Ag<sub>3</sub>AuSe<sub>2</sub> (space group #167) (lattice parameters set to Na<sub>3</sub>AuSe<sub>2</sub> values) was studied in DFT-PBEsol (remark: without LO-TO splitting), where its highest optical phonon frequency at Γ equals 252 cm^-1.
Within hybrid DFT (HSE06), BaZn<sub>4</sub>GeSi<sub>2</sub> (space group #123) is found to have a cell volume per atom of 19.7 Å³/atom.